First-principles data

Q: What does r2SCAN+rVV10 give for BaMg3GeBiI in P-3m1?
A: The magnetic moment per atom is 0.00 μB/atom.

Task: estimate the DFT-PBEsol result for B3AsO6 in C2/c.
Answer: K0 18 GPa

Task: estimate the DFT (r2SCAN) result for Mg2Pt4Ge in P4/mmm, tetragonal.
Answer: mean atomic volume 16.0 Å³ per atom

Q: What does DFT (r2SCAN) give for Mg3HgAl4Se10 in C2?
A: The calculated density is 4.15 g/cm3, the formation energy ΔEcp relative to the most competing phases is 16 meV/atom and the crystal binding energy relative to isolated atoms is 3.61 eV/atom.

Task: estimate the DFT (r2SCAN) result for Ti(CO3)2 in P21/c.
Answer: calculated band gap 2.29 eV

Q: What does DFT (r2SCAN) give for LiZrPtIn in F-43m?
A: The mean atomic volume is 17.2 Å³ per atom.

Task: estimate the DFT (r2SCAN) result for a (105)-oriented Ba3Zr2O6 surface in I4/mmm, tetragonal.
Answer: surface energy γ 0.85 J/m2

Task: estimate the r2SCAN+U result for SrNiO3 in P-3c1, trigonal.
Answer: ΔEf -1.87 eV/atom

Task: estimate the BEEF-vdW result for Li2Ca6NiCu3As6 in P-62m, hexagonal.
Answer: calculated density 4.23 g/cm3, formation energy ΔEcp relative to the most competing phases 37 meV/atom and DOS at EF 0.23 per eV per atom

Task: estimate the r2SCAN+rVV10 result for Ba2ZrTiS6 in P21/c, monoclinic.
Answer: magnetic moment per atom 0.00 μB/atom

Q: What does r2SCAN+U give for La2Mo3O12 in C2/c, monoclinic?
A: The shear modulus is 29 GPa and the Young's modulus (Y) is 74 GPa.

Q: What does hybrid DFT (HSE06) give for ScIn3O6 in Ia-3?
A: The calculated band gap is 3.53 eV.